We ran r2SCAN+rVV10 on Nowotny–Juza LiZnP (110) with a face-centered cubic Pd (110) overlayer and found that its minimum interfacial distance is 2.25 Å and its interface dipole is 0.842 eV.
We ran r2SCAN+rVV10 on tetragonal Ga₂AsP (100) [zincblende (110)] with a B1 LaBi (100) overlayer and found that its minimum interfacial distance is 2.64 Å and its interface dipole is -0.824 eV.
We ran r2SCAN+rVV10 on tetragonal BiOBr (001) with a cubic MgPd (100) overlayer and found that its minimum interfacial distance is 2.55 Å and its interface dipole is 0.0396 eV.
When rhombohedral KYS₂ (101̄4) with a face-centered cubic Au (110) overlayer is calculated with r2SCAN+rVV10, the minimum interfacial distance is 2.45 Å and the interface dipole is 1.79 eV.
When Fm-3m Cu(111) on P63/mmc InSe(0001) is calculated with r2SCAN+rVV10, the minimum interfacial distance is 2.42 Å and the interface dipole is 0.275 eV.
We ran r2SCAN+rVV10 on monoclinic Ta₂O₅ (110) with a tetragonal Mo₂N (101) overlayer and found that its minimum interfacial distance is 2.06 Å and its interface dipole is 0.328 eV.
We ran r2SCAN+rVV10 on cubic ZnS (111)A with a 3C-Ag (111) overlayer and found that its minimum interfacial distance is 2.45 Å and its interface dipole is -0.485 eV.
When tetragonal Ba₄As₂O (001) with a hexagonal Ru₇B₃ (101̄0) overlayer is calculated with r2SCAN+rVV10, the minimum interfacial distance is 2.40 Å and the interface dipole is 2.38 eV.
When tetragonal Sr₃Ti₂O₇ (001) with a tetragonal ZrAl₃ (001) overlayer is calculated with r2SCAN+rVV10, the minimum interfacial distance is 2.07 Å and the interface dipole is 2.90 eV.
When trigonal SiO₂ (101̄0) with an orthorhombic Bi₂MoO₆ (120) overlayer is calculated with r2SCAN+rVV10, the minimum interfacial distance is 1.63 Å.
We ran r2SCAN+rVV10 on rhombohedral Sr₂NI (0001) with a hexagonal Ru (0001) overlayer and found that its minimum interfacial distance is 2.70 Å and its interface dipole is 1.28 eV.
We ran r2SCAN+rVV10 on rhombohedral CaCN₂ (011̄2) with a cubic TiC (100) overlayer and found that its minimum interfacial distance is 2.34 Å and its interface dipole is 1.09 eV.